## vacuum-separated ZrO₂ (111) slab containing 5 cation planes and constructed from the cubic structure (space group Fm-3m), O → 2 F substitution, 2 per 45 Å² on each side
r²SCAN+rVV10 results
remark: not checked against measurements; the film left that phase as it relaxed, and what it became depends on the search
cation interlayer relaxation Δd_1,2 vs. bulk (counted from the surface inward, top and bottom averaged): 5.9 %
cation interlayer relaxation Δd_2,3 vs. bulk (counted from the surface inward, top and bottom averaged): 4.2 %

## a free-standing (001) film of 6 cation layers cut from antipolar orthorhombic (Pbca) Hf0.5Zr0.5O2, indexed on a 10.0 × 5.2 × 5.1 Å cell, Hf and Zr in alternate planes, with 2 HF taken up on each face per 53 Å² cell
r²SCAN+rVV10 results
remark: not checked against measurements
cation interlayer relaxation Δd_1,2 vs. bulk (counted from the surface inward, top and bottom averaged): -2.6 %
cation interlayer relaxation Δd_2,3 vs. bulk (counted from the surface inward, top and bottom averaged): -0.1 %
cation interlayer relaxation Δd_3,4 vs. bulk (counted from the surface inward, top and bottom averaged): -0.4 %